1. ordered ZnSe0.2Te0.8 (R3m): DFT (r2SCAN) lattice parameter a 4.266 Å, cell length c 52.13 Å, ρ 5.555 g/cm³, average distance from each atom to its closest neighbor 2.586 Å